formula	system	theory	spin density integrated over the atom's Voronoi cell [electrons]
Si	chlorine substitutional (Cl_Si), charge +2, spin 1/2, about C2v symmetry, nucleus: Si with 3 Si at 2.33 to 2.35 Å and 1 Cl at 2.47 Å, 4.42 Å from the atom with the most spin, mean of 2 alike	r²SCAN on HSE06 geometries	0.078